DFT results

DFT-r2SCAN run on Sc2TaN3 (space group P63/mmc, #194) finished: mean atomic volume = 10.9 Å³/atom